At the LDA on r²SCAN+rVV10 geometries level, a (001) slab in vacuum with 4 cation layers cleaved from bulk α-PbO2-type TiO2 (space group Pbcn) (orientation given in the axes of a 4.5 × 5.5 × 4.9 Å cell, both faces clean) (remark: not checked against measurements; these methods wrongly put other TiO2 phases below rutile) shows a ΔE vs. bulk rutile (P42/mnm) of 520.7 meV per cation and an E_rel of the parent bulk (ref. bulk rutile, P42/mnm) of -28.2 meV per cation.